rock-salt NTi in Fm-3m | PBEsol | bulk modulus B0: 301 GPa [measured: bulk modulus = 277 GPa]
In₂Mg₂O₅ in P6₃/mmc | PBE | bulk modulus B0: 127 GPa
zinc-blende GaN | PBEsol+D3 | bulk modulus B0: 180 GPa [measured: GaN (wurtzite, P63mc): bulk modulus = 203 GPa]
FeTaO2S2 in P2/m | PET-OMat-S (machine-learned potential) | bulk modulus B0: 111 GPa
CuNSr in P6₃/mmc | MACE-MPA-0 (machine-learned potential) | bulk modulus B0: 79 GPa
BiIn₂Ni₂ in P3m1 | PET-OMat-S (machine-learned potential) | bulk modulus B0: 71 GPa
Br₂HKMg in Pmmm | PBEsol | bulk modulus B0: 30 GPa
HfN₂W in P3m1 | PET-OMat-S (machine-learned potential) | bulk modulus B0: 207 GPa
CoPdGeSi in Pmn21 | SevenNet-0 (machine-learned potential) (remark: doubtful: it relaxed to a cell whose proportions differ from the given one's by over 8%) | bulk modulus B0: 154 GPa
ClINi in R3m | PET-OMat-S+D3(BJ) (machine-learned potential) | bulk modulus B0: 46 GPa
MnP-type PtSi | PBEsol | bulk modulus B0: 197 GPa
RbRu2O6 in Fd-3m | PET-OMat-S (machine-learned potential) | bulk modulus B0: 116 GPa
Hf₂N₄Si in Fd-3m | MACE-MPA-0 (machine-learned potential) | bulk modulus B0: 259 GPa
SnTi₃ in Pm-3m | PET-MAD-S 1.6 (machine-learned potential) | bulk modulus B0: 104 GPa
α-Si₂Sr | PET-OMat-S (machine-learned potential) | bulk modulus B0: 58 GPa [measured: bulk modulus = 50.3 GPa (Si2Sr type)]
CeGeO4 in I41/a | SevenNet-0 (machine-learned potential) | bulk modulus B0: 144 GPa
HgS₄SiZn in I-4, lattice fixed to that of HgZnSiSe₄ | PET-OMAD-S (machine-learned potential) | bulk modulus B0: 26 GPa
AgNaSc₂Te₄ in P4/mmm | PBE | bulk modulus B0: 51 GPa
B3 AlAs | PET-OMat-S (machine-learned potential) | bulk modulus B0: 67 GPa [measured: bulk modulus = 75.3 GPa]
tetragonal BaO2 in I4/mmm | MACE-MPA-0 (machine-learned potential) | bulk modulus B0: 84 GPa [measured: bulk modulus = 105 GPa]
O₄SiTi in Cmmm | PBE | bulk modulus B0: 236 GPa
F₉InSc₂ in Cmmm | PET-MAD-S 1.6 (machine-learned potential) | bulk modulus B0: 96 GPa
Co₃Mn₂Ni₃ in Pmm2 | MEAM (force field) | bulk modulus B0: 185 GPa
BaCr₂O₆Sn in P4/mmm | PET-OMat-S (machine-learned potential) | bulk modulus B0: 150 GPa